First-principles data

Q: What does DFT (r2SCAN) give for CaAuGa in Pnma?
A: The shear modulus is 30 GPa and the Young's modulus is 78 GPa.

Task: estimate the r2SCAN+rVV10 result for KZnN in P63/mmc.
Answer: shear modulus 43.6 GPa and Young's modulus 108 GPa

Q: What does DFT (r2SCAN) give for RhTaO4 in I41md?
A: The shear modulus is 94 GPa and the Young's modulus is 250 GPa.

Task: estimate the DFT (r2SCAN) result for YU2S2 in P-3m1.
Answer: shear modulus 55 GPa and Young's modulus 141 GPa